Calculated properties

r2SCAN+rVV10 predicts that neutral V_Mg (next to 6 Mg, 2 Y and 4 Zn) in monoclinic Mg7YZn5 in Cm, no. 8 (26-atom supercell) has a D(E) averaged from about 0.4 eV below to about 0.4 eV above E_F of 0.366 states/eV per atom.